Relaxed structures from a DFT study of the reaction SiH2Cl2 → SiH2Cl* + Cl* (dissociative adsorption) on bare Pt(111)

They can include metastable forms and reference structures, such as a clean host or a free molecule. Learned potentials proposed many of the starting structures, and made any amorphous part.

A slab (Cl2H2Pt64Si), relaxed in r2SCAN+rVV10 with the first 32 atoms held:
69
Lattice="11.1024 0 0 -5.5512 9.615 0 0 0 25" pbc="T T F"
Pt 0 1.603 6
Pt 2.776 1.603 6
Pt 5.551 1.603 6
Pt 8.327 1.603 6
Pt -1.388 4.006 6
Pt 1.388 4.006 6
Pt 4.163 4.006 6
Pt 6.939 4.006 6
Pt -2.776 6.41 6
Pt 0 6.41 6
Pt 2.776 6.41 6
Pt 5.551 6.41 6
Pt -4.163 8.814 6
Pt -1.388 8.814 6
Pt 1.388 8.814 6
Pt 4.163 8.814 6
Pt 1.388 0.801 8.266
Pt 4.163 0.801 8.266
Pt 6.939 0.801 8.266
Pt 9.715 0.801 8.266
Pt 0 3.205 8.266
Pt 2.776 3.205 8.266
Pt 5.551 3.205 8.266
Pt 8.327 3.205 8.266
Pt -1.388 5.609 8.266
Pt 1.388 5.609 8.266
Pt 4.163 5.609 8.266
Pt 6.939 5.609 8.266
Pt -2.776 8.012 8.266
Pt 0 8.012 8.266
Pt 2.776 8.012 8.266
Pt 5.551 8.012 8.266
Pt 5.55 0.009 10.52
Pt -1.385 2.404 10.5
Pt 1.39 2.417 10.512
Pt 4.169 2.408 10.538
Pt 6.934 2.395 10.522
Pt -2.775 4.805 10.495
Pt 0.014 4.807 10.523
Pt 5.539 4.799 10.53
Pt -1.368 7.201 10.508
Pt 1.394 7.198 10.521
Pt 4.152 7.199 10.517
Pt 6.941 7.205 10.501
Pt -5.55 9.612 10.503
Pt -2.773 9.614 10.501
Pt 2.778 9.608 10.504
Pt 2.789 4.795 10.553
Pt 0 1.59 12.789
Pt 2.754 1.571 12.784
Pt 5.56 1.567 12.842
Pt 8.351 1.59 12.785
Pt -1.401 3.987 12.784
Pt 1.38 3.959 12.84
Pt 6.971 4.021 12.779
Pt -2.773 6.406 12.787
Pt -0.034 6.423 12.839
Pt 2.812 6.429 12.847
Pt 5.569 6.424 12.79
Pt -4.166 8.807 12.79
Pt -1.403 8.791 12.786
Pt 1.402 8.816 12.784
Pt 4.173 8.809 12.793
Pt 4.188 3.994 12.918
H 1.382 5.606 13.688
Si 4.426 3.711 15.133
Cl 5.416 1.85 15.456
H 3.207 3.591 15.957
Cl 5.609 5.118 16.058

A slab (Cl2H2Pt64Si), relaxed in r2SCAN+rVV10 with the first 32 atoms held:
69
Lattice="11.1024 0 0 -5.5512 9.615 0 0 0 25" pbc="T T F"
Pt 0 1.603 6
Pt 2.776 1.603 6
Pt 5.551 1.603 6
Pt 8.327 1.603 6
Pt -1.388 4.006 6
Pt 1.388 4.006 6
Pt 4.163 4.006 6
Pt 6.939 4.006 6
Pt -2.776 6.41 6
Pt 0 6.41 6
Pt 2.776 6.41 6
Pt 5.551 6.41 6
Pt -4.163 8.814 6
Pt -1.388 8.814 6
Pt 1.388 8.814 6
Pt 4.163 8.814 6
Pt 1.388 0.801 8.266
Pt 4.163 0.801 8.266
Pt 6.939 0.801 8.266
Pt 9.715 0.801 8.266
Pt 0 3.205 8.266
Pt 2.776 3.205 8.266
Pt 5.551 3.205 8.266
Pt 8.327 3.205 8.266
Pt -1.388 5.609 8.266
Pt 1.388 5.609 8.266
Pt 4.163 5.609 8.266
Pt 6.939 5.609 8.266
Pt -2.776 8.012 8.266
Pt 0 8.012 8.266
Pt 2.776 8.012 8.266
Pt 5.551 8.012 8.266
Pt 0.006 0 10.504
Pt 2.788 0.004 10.526
Pt 8.33 0.008 10.521
Pt 1.411 2.398 10.507
Pt 6.935 2.39 10.547
Pt 9.71 2.4 10.512
Pt -2.772 4.805 10.501
Pt 0.01 4.806 10.498
Pt 2.784 4.8 10.501
Pt 5.555 4.803 10.501
Pt -4.157 7.209 10.502
Pt -1.379 7.225 10.509
Pt 1.39 7.216 10.497
Pt 4.164 7.207 10.501
Pt 5.554 0.02 10.561
Pt 4.19 2.389 10.558
Pt 0.017 1.601 12.78
Pt 2.737 1.624 12.84
Pt 8.38 1.601 12.837
Pt -1.362 4.027 12.782
Pt 1.395 4.008 12.791
Pt 4.16 4.037 12.785
Pt 6.961 4.039 12.788
Pt -2.768 6.401 12.787
Pt 0.013 6.402 12.789
Pt 2.785 6.404 12.79
Pt 5.561 6.41 12.788
Pt -4.172 8.795 12.784
Pt -1.385 8.753 12.837
Pt 1.412 8.768 12.788
Pt 4.186 8.791 12.785
Pt 5.61 1.633 13
H 4.02 0.714 13.698
Si 6.145 1.85 15.184
Cl 8.235 1.645 15.467
Cl 5.657 3.656 16.039
H 5.587 0.81 16.072

A slab (Cl2H2Pt64Si), relaxed in r2SCAN+rVV10 with the first 32 atoms held:
69
Lattice="11.1024 0 0 -5.5512 9.615 0 0 0 25" pbc="T T F"
Pt 0 1.603 6
Pt 2.776 1.603 6
Pt 5.551 1.603 6
Pt 8.327 1.603 6
Pt -1.388 4.006 6
Pt 1.388 4.006 6
Pt 4.163 4.006 6
Pt 6.939 4.006 6
Pt -2.776 6.41 6
Pt 0 6.41 6
Pt 2.776 6.41 6
Pt 5.551 6.41 6
Pt -4.163 8.814 6
Pt -1.388 8.814 6
Pt 1.388 8.814 6
Pt 4.163 8.814 6
Pt 1.388 0.801 8.266
Pt 4.163 0.801 8.266
Pt 6.939 0.801 8.266
Pt 9.715 0.801 8.266
Pt 0 3.205 8.266
Pt 2.776 3.205 8.266
Pt 5.551 3.205 8.266
Pt 8.327 3.205 8.266
Pt -1.388 5.609 8.266
Pt 1.388 5.609 8.266
Pt 4.163 5.609 8.266
Pt 6.939 5.609 8.266
Pt -2.776 8.012 8.266
Pt 0 8.012 8.266
Pt 2.776 8.012 8.266
Pt 5.551 8.012 8.266
Pt -0.002 0.004 10.503
Pt -1.392 2.41 10.501
Pt 1.388 2.407 10.502
Pt 4.17 2.406 10.538
Pt 6.926 2.397 10.53
Pt -2.776 4.809 10.495
Pt 0.001 4.83 10.508
Pt 2.782 4.803 10.519
Pt 5.541 4.806 10.522
Pt -4.162 7.214 10.5
Pt -1.382 7.225 10.522
Pt 1.378 7.225 10.52
Pt 4.159 7.217 10.504
Pt -2.766 9.612 10.512
Pt 2.762 9.613 10.518
Pt 5.547 0.02 10.553
Pt -0.007 1.605 12.791
Pt 2.737 1.601 12.785
Pt 8.347 1.613 12.791
Pt -1.39 4.012 12.789
Pt 1.361 4.007 12.787
Pt 4.136 4.033 12.841
Pt 6.968 4.026 12.779
Pt -2.8 6.408 12.785
Pt -0.006 6.376 12.837
Pt 2.784 6.423 12.782
Pt 5.552 6.436 12.783
Pt -4.176 8.82 12.789
Pt -1.436 8.833 12.837
Pt 1.423 8.839 12.844
Pt 4.164 8.825 12.794
Pt 5.552 1.633 12.92
H -0.007 8.011 13.686
Si 5.423 1.991 15.135
Cl 4.318 3.786 15.452
H 4.699 1.002 15.958
Cl 7.232 2.309 16.064

A slab (Cl2H2Pt64Si), relaxed in r2SCAN+rVV10 with the first 32 atoms held:
69
Lattice="11.1024 0 0 -5.5512 9.615 0 0 0 25" pbc="T T F"
Pt 0 1.602 6
Pt 2.776 1.602 6
Pt 5.551 1.602 6
Pt 8.327 1.602 6
Pt -1.388 4.006 6
Pt 1.388 4.006 6
Pt 4.163 4.006 6
Pt 6.939 4.006 6
Pt -2.776 6.41 6
Pt 0 6.41 6
Pt 2.776 6.41 6
Pt 5.551 6.41 6
Pt -4.163 8.814 6
Pt -1.388 8.814 6
Pt 1.388 8.814 6
Pt 4.163 8.814 6
Pt 1.388 0.801 8.266
Pt 4.163 0.801 8.266
Pt 6.939 0.801 8.266
Pt 9.715 0.801 8.266
Pt 0 3.205 8.266
Pt 2.776 3.205 8.266
Pt 5.551 3.205 8.266
Pt 8.327 3.205 8.266
Pt -1.388 5.609 8.266
Pt 1.388 5.609 8.266
Pt 4.163 5.609 8.266
Pt 6.939 5.609 8.266
Pt -2.776 8.012 8.266
Pt 0 8.012 8.266
Pt 2.776 8.012 8.266
Pt 5.551 8.012 8.266
Pt 8.329 0.01 10.519
Pt 1.386 2.417 10.511
Pt 4.161 2.405 10.499
Pt 6.945 2.396 10.523
Pt 9.71 2.41 10.538
Pt -2.764 4.8 10.531
Pt 2.763 4.808 10.521
Pt 5.552 4.806 10.496
Pt -1.378 7.2 10.517
Pt 1.382 7.198 10.52
Pt 4.146 7.201 10.508
Pt 6.938 7.205 10.501
Pt -2.778 9.612 10.503
Pt -0.002 9.609 10.503
Pt 5.549 9.614 10.501
Pt -0.015 4.795 10.553
Pt 0.023 1.575 12.783
Pt 2.775 1.592 12.788
Pt 5.526 1.591 12.783
Pt 8.317 1.571 12.842
Pt 1.396 3.96 12.837
Pt 4.178 3.988 12.784
Pt 6.906 4.022 12.781
Pt -2.792 6.424 12.792
Pt -0.037 6.43 12.845
Pt 2.81 6.425 12.839
Pt 5.551 6.408 12.789
Pt -4.161 8.809 12.79
Pt -1.397 8.81 12.791
Pt 1.375 8.819 12.781
Pt 4.18 8.795 12.786
Pt -1.413 3.996 12.921
H 1.393 5.607 13.692
Si -1.659 3.713 15.136
Cl 8.45 1.853 15.457
H -0.446 3.594 15.968
Cl -2.853 5.117 16.054

A slab (Cl2H2Pt64Si), relaxed in r2SCAN+rVV10 with the first 32 atoms held:
69
Lattice="11.1024 0 0 -5.5512 9.615 0 0 0 25" pbc="T T F"
Pt 0 1.603 6
Pt 2.776 1.603 6
Pt 5.551 1.603 6
Pt 8.327 1.603 6
Pt -1.388 4.006 6
Pt 1.388 4.006 6
Pt 4.163 4.006 6
Pt 6.939 4.006 6
Pt -2.776 6.41 6
Pt 0 6.41 6
Pt 2.776 6.41 6
Pt 5.551 6.41 6
Pt -4.163 8.814 6
Pt -1.388 8.814 6
Pt 1.388 8.814 6
Pt 4.163 8.814 6
Pt 1.388 0.801 8.266
Pt 4.163 0.801 8.266
Pt 6.939 0.801 8.266
Pt 9.715 0.801 8.266
Pt 0 3.205 8.266
Pt 2.776 3.205 8.266
Pt 5.551 3.205 8.266
Pt 8.327 3.205 8.266
Pt -1.388 5.609 8.266
Pt 1.388 5.609 8.266
Pt 4.163 5.609 8.266
Pt 6.939 5.609 8.266
Pt -2.776 8.012 8.266
Pt 0 8.012 8.266
Pt 2.776 8.012 8.266
Pt 5.551 8.012 8.266
Pt -0.005 0.013 10.521
Pt 5.549 0.02 10.542
Pt -1.38 2.417 10.537
Pt 1.375 2.404 10.518
Pt 4.165 2.404 10.507
Pt 6.937 2.401 10.51
Pt -0.02 4.808 10.527
Pt 2.791 4.789 10.53
Pt 5.559 4.804 10.509
Pt -4.154 7.202 10.497
Pt -1.387 7.202 10.503
Pt 1.376 7.197 10.498
Pt 4.158 7.207 10.495
Pt -2.775 9.602 10.5
Pt 2.772 9.605 10.499
Pt 8.322 4.778 10.572
Pt 2.756 1.571 12.75
Pt 5.544 1.472 12.791
Pt 8.334 1.555 12.754
Pt 1.357 4.029 12.793
Pt 4.06 4.058 12.782
Pt 7.028 4.059 12.785
Pt -2.765 6.444 12.816
Pt -0.004 6.417 12.815
Pt 2.748 6.436 12.799
Pt 5.547 6.442 12.762
Pt -4.165 8.795 12.794
Pt -1.41 8.762 12.805
Pt 1.398 8.762 12.803
Pt 4.152 8.786 12.795
Pt 0.001 1.56 12.853
Pt -1.357 4.008 12.954
Cl 5.548 3.189 14.564
Si -1.086 3.686 15.173
Cl -0.089 1.804 15.437
H 8.758 3.499 15.935
H -0.194 4.635 15.878

A slab (Cl2H2Pt64Si), relaxed in r2SCAN+rVV10 with the first 32 atoms held:
69
Lattice="11.1024 0 0 -5.5512 9.615 0 0 0 25" pbc="T T F"
Pt 0 1.603 6
Pt 2.776 1.603 6
Pt 5.551 1.603 6
Pt 8.327 1.603 6
Pt -1.388 4.006 6
Pt 1.388 4.006 6
Pt 4.163 4.006 6
Pt 6.939 4.006 6
Pt -2.776 6.41 6
Pt 0 6.41 6
Pt 2.776 6.41 6
Pt 5.551 6.41 6
Pt -4.163 8.814 6
Pt -1.388 8.814 6
Pt 1.388 8.814 6
Pt 4.163 8.814 6
Pt 1.388 0.801 8.266
Pt 4.163 0.801 8.266
Pt 6.939 0.801 8.266
Pt 9.715 0.801 8.266
Pt 0 3.205 8.266
Pt 2.776 3.205 8.266
Pt 5.551 3.205 8.266
Pt 8.327 3.205 8.266
Pt -1.388 5.609 8.266
Pt 1.388 5.609 8.266
Pt 4.163 5.609 8.266
Pt 6.939 5.609 8.266
Pt -2.776 8.012 8.266
Pt 0 8.012 8.266
Pt 2.776 8.012 8.266
Pt 5.551 8.012 8.266
Pt 0.004 0.007 10.502
Pt 2.787 0.008 10.525
Pt 8.327 0.006 10.501
Pt -1.386 2.409 10.501
Pt 1.406 2.405 10.509
Pt 6.927 2.407 10.546
Pt 0.005 4.817 10.498
Pt 2.782 4.807 10.496
Pt 5.561 4.807 10.52
Pt 8.323 4.805 10.513
Pt -4.157 7.217 10.504
Pt -1.38 7.233 10.507
Pt 1.386 7.222 10.501
Pt 4.163 7.214 10.501
Pt 5.554 0.03 10.557
Pt 4.184 2.395 10.561
Pt 0.001 1.613 12.788
Pt 2.729 1.636 12.835
Pt 8.372 1.606 12.79
Pt -1.352 4.019 12.786
Pt 1.39 4.023 12.789
Pt 4.141 4.05 12.785
Pt 6.971 4.053 12.836
Pt -2.763 6.426 12.782
Pt 0.01 6.416 12.792
Pt 2.78 6.421 12.789
Pt 5.549 6.44 12.784
Pt -4.179 8.815 12.784
Pt -1.384 8.769 12.838
Pt 1.417 8.796 12.785
Pt 4.174 8.822 12.787
Pt 5.613 1.64 13
H 4.031 0.731 13.693
Si 6.087 1.985 15.182
Cl 6.919 3.909 15.478
Cl 7.438 0.678 16.018
H 4.912 1.988 16.077

A slab (Cl2H2Pt64Si), relaxed in r2SCAN+rVV10 with the first 32 atoms held:
69
Lattice="11.1024 0 0 -5.5512 9.615 0 0 0 25" pbc="T T F"
Pt 0 1.603 6
Pt 2.776 1.603 6
Pt 5.551 1.603 6
Pt 8.327 1.603 6
Pt -1.388 4.006 6
Pt 1.388 4.006 6
Pt 4.163 4.006 6
Pt 6.939 4.006 6
Pt -2.776 6.41 6
Pt 0 6.41 6
Pt 2.776 6.41 6
Pt 5.551 6.41 6
Pt -4.163 8.814 6
Pt -1.388 8.814 6
Pt 1.388 8.814 6
Pt 4.163 8.814 6
Pt 1.388 0.801 8.266
Pt 4.163 0.801 8.266
Pt 6.939 0.801 8.266
Pt 9.715 0.801 8.266
Pt 0 3.205 8.266
Pt 2.776 3.205 8.266
Pt 5.551 3.205 8.266
Pt 8.327 3.205 8.266
Pt -1.388 5.609 8.266
Pt 1.388 5.609 8.266
Pt 4.163 5.609 8.266
Pt 6.939 5.609 8.266
Pt -2.776 8.012 8.266
Pt 0 8.012 8.266
Pt 2.776 8.012 8.266
Pt 5.551 8.012 8.266
Pt 8.328 0.008 10.52
Pt 1.385 2.416 10.512
Pt 4.161 2.403 10.5
Pt 6.945 2.395 10.522
Pt 9.708 2.408 10.538
Pt -2.763 4.799 10.531
Pt 2.761 4.807 10.522
Pt 5.55 4.806 10.494
Pt -1.376 7.199 10.518
Pt 1.381 7.198 10.521
Pt 4.143 7.201 10.508
Pt 6.938 7.204 10.501
Pt -2.777 9.611 10.503
Pt -0.002 9.608 10.504
Pt 5.549 9.614 10.501
Pt -0.015 4.795 10.553
Pt 0.022 1.571 12.784
Pt 2.776 1.589 12.789
Pt 5.527 1.59 12.785
Pt 8.316 1.568 12.843
Pt 1.394 3.958 12.838
Pt 4.175 3.986 12.784
Pt 6.904 4.022 12.779
Pt -2.795 6.424 12.791
Pt -0.037 6.428 12.847
Pt 2.808 6.422 12.839
Pt 5.546 6.406 12.787
Pt -4.161 8.808 12.79
Pt -1.397 8.809 12.794
Pt 1.373 8.816 12.784
Pt 4.177 8.792 12.786
Pt -1.415 3.994 12.919
H 1.392 5.604 13.688
Si -1.654 3.712 15.134
Cl 8.454 1.854 15.456
H -0.437 3.588 15.96
Cl -2.838 5.121 16.055

A slab (Cl2H2Pt64Si), relaxed in r2SCAN+rVV10 with the first 32 atoms held:
69
Lattice="11.1024 0 0 -5.5512 9.615 0 0 0 25" pbc="T T F"
Pt 0 1.603 6
Pt 2.776 1.603 6
Pt 5.551 1.603 6
Pt 8.327 1.603 6
Pt -1.388 4.006 6
Pt 1.388 4.006 6
Pt 4.163 4.006 6
Pt 6.939 4.006 6
Pt -2.776 6.41 6
Pt 0 6.41 6
Pt 2.776 6.41 6
Pt 5.551 6.41 6
Pt -4.163 8.814 6
Pt -1.388 8.814 6
Pt 1.388 8.814 6
Pt 4.163 8.814 6
Pt 1.388 0.801 8.266
Pt 4.163 0.801 8.266
Pt 6.939 0.801 8.266
Pt 9.715 0.801 8.266
Pt 0 3.205 8.266
Pt 2.776 3.205 8.266
Pt 5.551 3.205 8.266
Pt 8.327 3.205 8.266
Pt -1.388 5.609 8.266
Pt 1.388 5.609 8.266
Pt 4.163 5.609 8.266
Pt 6.939 5.609 8.266
Pt -2.776 8.012 8.266
Pt 0 8.012 8.266
Pt 2.776 8.012 8.266
Pt 5.551 8.012 8.266
Pt 1.388 2.4 10.503
Pt 4.165 2.401 10.499
Pt 6.939 2.406 10.495
Pt 9.713 2.401 10.499
Pt -2.777 4.818 10.541
Pt -0.002 4.811 10.516
Pt 2.778 4.811 10.516
Pt 5.552 4.819 10.541
Pt -1.407 7.191 10.546
Pt 1.387 7.188 10.535
Pt 4.182 7.192 10.548
Pt -2.78 9.6 10.501
Pt -0.001 9.6 10.494
Pt 2.776 9.601 10.494
Pt 5.555 9.601 10.501
Pt 6.94 7.183 10.58
Pt 0.003 1.589 12.792
Pt 2.773 1.589 12.791
Pt 5.554 1.587 12.791
Pt 8.324 1.586 12.791
Pt -1.371 3.937 12.782
Pt 4.147 3.937 12.781
Pt 6.939 3.935 12.787
Pt 1.388 3.977 12.786
Pt -1.369 8.849 12.779
Pt 1.388 8.818 12.785
Pt 4.145 8.849 12.78
Pt -4.164 8.856 12.797
Pt 0.033 6.409 12.858
Pt 2.743 6.409 12.858
Pt -2.745 6.415 12.98
Pt 5.521 6.416 12.981
H -1.296 6.202 13.955
H 4.07 6.208 13.956
Si 6.94 6.393 14.768
Cl 6.939 4.744 15.991
Cl -4.163 7.988 16.054

A slab (Cl2H2Pt64Si), relaxed in r2SCAN+rVV10 with the first 32 atoms held:
69
Lattice="11.1024 0 0 -5.5512 9.615 0 0 0 25" pbc="T T F"
Pt 0 1.602 6
Pt 2.776 1.602 6
Pt 5.551 1.602 6
Pt 8.327 1.602 6
Pt -1.388 4.006 6
Pt 1.388 4.006 6
Pt 4.163 4.006 6
Pt 6.939 4.006 6
Pt -2.776 6.41 6
Pt 0 6.41 6
Pt 2.776 6.41 6
Pt 5.551 6.41 6
Pt -4.163 8.814 6
Pt -1.388 8.814 6
Pt 1.388 8.814 6
Pt 4.163 8.814 6
Pt 1.388 0.801 8.266
Pt 4.163 0.801 8.266
Pt 6.939 0.801 8.266
Pt 9.715 0.801 8.266
Pt 0 3.205 8.266
Pt 2.776 3.205 8.266
Pt 5.551 3.205 8.266
Pt 8.327 3.205 8.266
Pt -1.388 5.609 8.266
Pt 1.388 5.609 8.266
Pt 4.163 5.609 8.266
Pt 6.939 5.609 8.266
Pt -2.776 8.012 8.266
Pt 0 8.012 8.266
Pt 2.776 8.012 8.266
Pt 5.551 8.012 8.266
Pt 0.007 0.006 10.504
Pt 2.785 0.022 10.507
Pt 5.551 0.011 10.501
Pt 8.327 0.003 10.501
Pt -1.383 2.411 10.502
Pt 1.4 2.412 10.524
Pt 6.94 2.41 10.501
Pt -2.773 4.812 10.501
Pt 0.019 4.808 10.509
Pt 5.541 4.81 10.545
Pt -1.382 7.22 10.498
Pt 1.396 7.211 10.496
Pt 4.175 7.21 10.521
Pt 6.937 7.209 10.511
Pt 4.167 2.433 10.557
Pt 2.797 4.799 10.56
Pt -0.014 1.604 12.784
Pt 2.781 1.559 12.838
Pt 5.582 1.586 12.784
Pt 8.338 1.611 12.787
Pt -1.387 4.017 12.789
Pt 1.343 4.04 12.834
Pt 6.985 4.01 12.792
Pt -2.739 6.422 12.786
Pt 0.004 6.426 12.788
Pt 2.754 6.454 12.784
Pt 5.584 6.457 12.836
Pt -4.15 8.829 12.781
Pt -1.377 8.82 12.791
Pt 1.394 8.824 12.789
Pt 4.163 8.844 12.785
Pt 4.226 4.046 12.998
H 2.636 3.129 13.696
Si 4.695 4.389 15.18
Cl 5.55 6.301 15.483
Cl 6.026 3.065 16.024
H 3.514 4.406 16.066
